First-principles data

The point defect Fᵢ in ceria (cerium(IV) oxide) (with chemical potentials relative to the elements of 0 eV for F) was studied in r²SCAN with HSE06 band edges (remark: a lower state may be missing; the guest may have taken a host atom's site; not checked against measurements), where its defect formation energy at the valence band maximum (q = +3) equals -4.24 eV and its defect formation energy at the valence band maximum (q = +1) equals -2.38 eV.